Computed values

## Ta₄N₃ (I4/mmm), interstitial carbon (Cᵢ), in equilibrium with CH₄ and H₂ at 1 bar each, compound phases excluded
RPBE on rescaled r²SCAN geometries results
remark: not checked against measurements
log10 of the carbon solubility (atoms per host atom) at 100 °C: -5.1